First-principles data

formula, symmetry, theory, result
YAl2Ge2, "P-3m1, trigonal", DFT-r2SCAN, calculated band gap E_g 0.00 eV
Mn2HfGe4O12, "P4/nbm, tetragonal", r2SCAN+U, net magnetic moment μ 0.00 μ_B/atom
MnNi6Ir2, "P-1, triclinic", DFT-r2SCAN, elastic stiffness constant C24 19.0 GPa; elastic stiffness constant C25 -10.3 GPa; elastic stiffness constant C26 42.5 GPa; elastic stiffness constant C34 -30.5 GPa; elastic stiffness constant C35 -21.3 GPa; elastic stiffness constant C36 -31.1 GPa
triniobium octachloride, "P-3m1, trigonal", DFT-HSE06, calculated minimum direct band gap 1.35 eV